Computed values

Formula, Space group, Case, Theory, Remark, Result
amorphous ternary oxide containing indium and gallium in a mole ratio of 1 to 2, -, "O atom (of a hydroxyl; neighbours Ga at 1.92 Å (which has 4 O), In at 2.13 Å (6 O); H at 0.976 Å; 0.98 Å from the defect) at interstitial H (charge +1; as a hydroxyl; nearest metals Ga at 2.5 Å, In at 2.6 Å, Ga at 2.7 Å, Ga at 2.8 Å and In at 3.2 Å)", HSE06 ΔSCF on r2SCAN geometries, "a learned potential made the glass; without the cell's charged background, about 0.2 eV higher per unit of positive charge", O 1s binding energy relative to the average for oxygen in the defect-free film 1.66 eV
amorphous ternary oxide containing gallium and zinc in a mole ratio of 1 to 1, -, "O atom (of a hydroxyl; neighbours Zn at 2.01 Å (which has 3 O), Ga at 2.03 Å (4 O), Zn at 2.07 Å (4 O); H at 1.015 Å; 1.01 Å from the defect) at interstitial H (charge -1; as a hydroxyl; nearest metals Zn at 2.4 Å, Zn at 2.5 Å, Ga at 2.6 Å, Zn at 2.7 Å and Ga at 2.9 Å)", LAK ΔSCF on r2SCAN geometries, "a learned potential made the glass; metals trap two of the electrons; without the cell's charged background, about 0.2 eV higher per unit of positive charge", O 1s binding energy relative to the average for oxygen in the defect-free film 0.59 eV
amorphous ternary oxide containing gallium and zinc in a mole ratio of 1 to 5, -, "O atom (of a hydroxyl; neighbours Zn at 2.04 Å (which has 4 O), Zn at 2.12 Å (5 O), Zn at 2.34 Å (4 O); H at 0.995 Å; 1.0 Å from the defect) at interstitial H (charge -1; as a hydroxyl; nearest metals Zn at 2.3 Å, Zn at 2.4 Å, Zn at 2.5 Å, Ga at 2.5 Å and Zn at 2.7 Å)", HSE06 ΔSCF on r2SCAN geometries, "a learned potential made the glass; metals trap two of the electrons, and in HSE06 such forms are almost never as stable as charge +1; includes a lasting rearrangement of the glass; without the cell's charged background, about 0.2 eV higher per unit of positive charge", O 1s binding energy relative to the average for oxygen in the defect-free film 0.55 eV
amorphous ternary oxide containing indium and zinc in a mole ratio of 1 to 3, -, O atom (of those within 4 Å) whose 1s level changes most at an O vacancy holding one H (charge -1; with two electrons trapped on metals), LAK ΔSCF on r2SCAN geometries, "not checked against measurements; a learned potential made the glass; without the cell's charged background, about 0.2 eV higher per unit of positive charge; most sites may ionize in a larger cell; some sites aren't minima in HSE06; some sites include a lasting rearrangement of the glass; most sites are probably less stable than at charge +1", "mean O 1s core-level binding-energy shift over 27 sites (relative to the O mean in the defect-free film) -0.54 eV; O 1s core-level binding energy shift relative to the O average in the defect-free film (minimum over 27 sites) -1.73 eV; O 1s core-level binding energy shift relative to the O average in the defect-free film (maximum over 27 sites) 0.79 eV; ΔEB(O 1s) averaged over the 3 sites with a first coordination shell of 2 In and 2 Zn, measured from the mean O value in the film without defects -0.40 eV; ΔEB(O 1s) averaged over the 6 sites with a first coordination shell of 1 In and 2 Zn, measured from the mean O value in the film without defects -1.12 eV; ΔEB(O 1s) averaged over the 3 sites with a first coordination shell of 1 In and 3 Zn, measured from the mean O value in the film without defects 0.02 eV"
anatase TiO2, I41/amd, "Al on Ti's site next to Y on Ti's site, charge -2, atom: O with 1 Ti at 1.82 Å, 1 Al at 1.85 Å and 1 Y at 2.10 Å, 1.9 Å from the defect", PBEsol ΔSCF on r2SCAN geometries, such values missed their lab check, O 1s core-level binding energy shift from the defect-free crystal -0.25 eV
monoclinic HfO2(010) between Pt(111) electrodes, -, O atom (bonded to 1 Si at 1.75 Å and 3 Hf at 2.17 to 2.35 Å; bonded to the added Si; 4.1 Å into the monoclinic HfO2(010) from the electrode's outer plane) at Si on Hf's site (3.2 Å into the monoclinic HfO2(010) from the electrode's outer plane) in a stack, PBEsol ΔSCF on r2SCAN geometries, atoms' shifts narrowly missed their lab check; one small model of the interface; atoms move off their sites; the shift's zero is unsure by a few tenths of an eV, "O 1s core-level shift relative to the mean binding energy 3 to 5.5 Å from the metal in defect-free monoclinic HfO₂(010) 1.06 eV; initial-state component of the O 1s CLS vs. the mean line in pristine m-HfO₂(010) at 3–5.5 Å from the metal 0.75 eV; screening part of the O 1s XPS chemical shift, measured from the mean line position 3–5.5 Å away from the metal in (010)-oriented monoclinic HfO₂ with the defect absent 0.31 eV"
amorphous HfO2 on amorphous In2O3, -, "O atom (bonded to 1 O at 1.45 Å, 1 Hf at 2.11 Å and 1 In at 2.17 Å; 4.5 Å from the defect's centre; 0.2 Å into the amorphous In2O3 from the interface) at Al on In's site with added H (charge +3; 4.1 Å into the amorphous In2O3 from the interface) in a stack", PBEsol ΔSCF on HSE06 geometries, atoms' shifts narrowly missed their lab check; one small model of the interface; includes a wider rearrangement of the stack, "EB(O 1s, with defect) − EB(O 1s, same atom without defect) 2.87 eV; initial-state O 1s binding energy shift relative to the same atom in the defect-free structure 2.73 eV; ΔEB^final(O 1s), screening term only, vs. the same atom without the defect 0.14 eV"
W(110)-(2×1) with 0.5 ML of O in threefold hollow sites, -, "O atom (in ClMoO2; bonded to Mo, and to 3 W of the surface) of reacted MoO2Cl2 (split into ClMoO2 (on W) and Cl (on W)), coverage 0.88 per nm²", r2SCAN ΔSCF on r2SCAN+rVV10 geometries, not checked against measurements; other products may be lower, "BE(O 1s) + Φ(adsorbate-free surface) − BE(O 1s, O bonded to Mo in MoO₂Cl₂ gas) -2.59 eV; O 1s BE shift, initial-state part (adsorbate-free surface WF added, reference: O bonded to Mo in gas-phase MoO₂Cl₂) 0.18 eV; electronic relaxation part of the work-function-corrected oxygen 1s XPS shift vs. O attached to Mo in MoO₂Cl₂ vapour (Φ of the adsorbate-free surface added) -2.77 eV"
Hf₀.₅Zr₀.₅O₂ on SiO₂/Si(001), -, O atom (bonded to 2 Si at 1.61 to 1.70 Å with an angle of 160°; 1.7 Å from the defect's centre; at the Si/SiO2 interface at the channel's lower face) at a Si dangling bond (backed by two Si and one O) (charge -1; 0.1 Å into the Si from the Si/SiO2 interface at the channel's lower face) in a stack, r2SCAN ΔSCF on HSE06 geometries, atoms' shifts narrowly missed their lab check; one small model of the interface, O 1s XPS chemical shift from the mean line inside the amorphous SiO₂ on the top face of the channel in the defect-free stack -2.22 eV
amorphous In-Ga-Zn oxide (In:Ga:Zn = 2:3:1), -, "O atom (neighbours Ga at 1.96 Å (which has 5 O), Zn at 2.06 Å (5 O), In at 2.11 Å (5 O), In at 2.32 Å (5 O); 2.42 Å from the defect) at an O vacancy (charge +2; the missing O was bonded to 2 In, 1 Ga and 1 Zn; nearest metals In at 2.1 Å, Ga at 2.2 Å, In at 2.3 Å, Zn at 2.6 Å and In at 3.2 Å)", LAK ΔSCF on r2SCAN geometries, "not checked against measurements; a learned potential made the glass; without the cell's charged background, about 0.2 eV higher per unit of positive charge", O 1s binding energy relative to the average for oxygen in the defect-free film 0.57 eV
monoclinic zirconia, -, "N_O-Mg_Zr, charge +3, on the O site with 3 Zr at 2.05 to 2.16 Å, atom: O with 1 N at 1.28 Å, 1 Mg at 2.24 Å and 2 Zr at 2.44 to 2.59 Å, 1.3 Å from the defect", HSE06 ΔSCF on r2SCAN geometries, such values missed their lab check, O 1s BE shift referenced to the same crystallographic site in the pristine host 4.90 eV; O 1s BE shift referenced to the mean over O sites in the pristine host 4.65 eV
a-Al₂O₃ on a-InGaZn₄O₇, -, O atom (bonded to 3 Al at 1.77 to 1.92 Å; 5.0 Å into the amorphous Al2O3 from the interface) in a stack, HSE06 ΔSCF, atoms' shifts narrowly missed their lab check; one small model of the interface, O 1s binding energy shift relative to the average inside the amorphous Al₂O₃ -0.36 eV
"hydroxylated β-Ga2O3(010), with 5.8 terminal OH and 5.8 bridging OH per nm²", -, "O atom (in CH4GaO; bonded to H and Ga, and to Ga of the surface; accepting an H bond from O) of the adsorbed product of the step O-GaMe2* + H2O → O-GaMe(OH)* + CH4 (earlier: GaMe3 binds at O-H and loses Me as CH4), coverage 0.73 per nm²", PBEsol ΔSCF on r2SCAN+rVV10 geometries, not checked against measurements; the product may have lower forms, O 1s chemical shift referenced to the oxygen atom bonded to 2 H in the free H₂O molecule -2.65 eV
β-Si3N4(0001) with 6.0 NH2 and 6.0 NH per nm², -, "O atom (in Cl2OV; bonded to V) of the adsorbed product of the step N-H* + VOCl3 → N-VOCl2* + HCl, coverage 0.67 per nm²", HSE06 ΔSCF on r2SCAN+rVV10 geometries, "not checked against measurements; the product may have lower forms; less sure, as electrons probably drifted into a level that the hole pulls down", O 1s binding energy minus that of O bonded to V in gaseous VOCl₃ -3.38 eV
α-cristobalite SiO2(101) with 4.9 single silanols per nm², -, "O atom (in C12H21O5Ti; bonded to C and Ti; accepting an H bond from O; one of 2 alike) of the adsorbed product of the step O-Ti(C5Me5)(OMe)2* + O3 → O-Ti(OMe)2(C5Me5O3)* (earlier: Ti(C5Me5)(OMe)3 binds at O-H and loses OMe as MeOH), coverage 0.61 per nm²", r2SCAN ΔSCF on r2SCAN+rVV10 geometries, not checked against measurements; the product may have lower forms, core-level O 1s binding-energy shift (relative to O bonded to C and Ti in gaseous Ti(C5Me5)(OMe)3) 0.92 eV; initial-state part of the O 1s shift (relative to O bonded to C and Ti in gaseous Ti(C5Me5)(OMe)3) 1.58 eV; final-state (screening) part of the O 1s shift (relative to O bonded to C and Ti in gaseous Ti(C5Me5)(OMe)3) -0.66 eV
Al2O3 on cation-terminated In0.5Ga0.5As(001), -, O atom (bonded to 2 Al at 1.71 to 2.11 Å and 1 Ga at 1.85 Å; 1.5 Å from the defect's centre; 0.9 Å into the amorphous Al2O3 from the interface) at an O vacancy (charge +2; at the interface) in a stack, HSE06 ΔSCF, atoms' shifts narrowly missed their lab check; one small model of the interface; the alloy is an ordered stand-in, "EB(O 1s, with defect) − EB(O 1s, same atom without defect) 0.66 eV"